First-principles data

Crystal & Case & Method & Remark & ΔE of reaction with adsorbates at infinite separation [eV] \\
\hline
the reaction N2O* → N2* + O* on Rh(111) precovered with 9.9 O per nm² & 1.01 nm² cell & optB88-vdW//rev-vdW-DF2 & not checked against measurements; the layer rearranges into a higher form than its reference, and a lower one may exist; the search may have missed a lower arrangement of the layer & -1.24 \\